| Compound | Space group | System | Theory | Remark | Specific surface energy [J/m²] |
|---|---|---|---|---|---|
| titanium selenide TiSe | P63/mmc | (10-10) surface, t_film = 5.8 Å | GGA-PBEsol | - | 0.84 |
| scandium indium nitride Sc2InN3 | P-3m1 | (10-10) surface, t_film = 11.1 Å | RPBE | doubtful: it includes the strain energy of another functional's geometry | 2.62 |